Simulation summary

crystal; space group; case; method; remark; result
(1 1 0) cubic Mo1 Ti1 V2 surface; Fm-3m; 6.5 Å thick film; r²SCAN; -; DOS near EF (about ±0.2 eV) 1.489 states/eV per atom
ScGa3Al2N6; P-4m2; -; HSE; -; "lattice parameter along the a axis 3.195 Å; lattice constant c 13.53 Å"
In1 Sb1 Se1 Te2; -; neutral vacancy on the Te sublattice (next to 3 In) in a sheet, 35-site supercell; HSE; -; "z_max − z_min of the atomic positions 6.845 Å; mean outward NN displacement Δr around the defect 0.390 Å; maximum host-atom displacement 0.407 Å"
(1 0 0) monoclinic Ag3 Co1 Cu2 surface; C2/m; 4.1 Å thick film; HSE; -; net spin moment 0.33 Bohr magnetons per atom
SiC; P3m1; Br substituting for C (site 5 of 5), 1 in 20; AM05; doubtful: it includes the strain energy of another functional's geometry; energy of substitution 4.88 eV
orthorhombic Au2 Ba1 Se4 V1; I222; -; HSE; -; net spin moment 0.12 Bohr magnetons per atom
(0 1 0) monoclinic Ag1 Au4 Cu3 Sn4 surface; C2/m; 6.5 Å thick film; HISS; doubtful: the k-mesh, or the interpolation on it, may be too coarse; workfunction 4.52 eV
orthorhombic Al1 Ca3 Mg2; Cmmm; neutral vacancy on the Ca sublattice (next to 3 Al, 6 Ca and 5 Mg), 36-site supercell; HSE; -; DOS near EF (about ±0.4 eV) 0.590 states/eV per atom